Crystal; System; Method; Remark; Adsorption energy (negative if bound) [eV]; Formation energy (against CH4(g) and H2(g)) [eV]
chd adsorbed on N/Ti-terminated TiN(100); chd: 1,3-cyclohexadiene; optB88-vdW//rev-vdW-DF2; the same calculation in rev-vdW-DF2 missed its lab check; -0.93; 5.58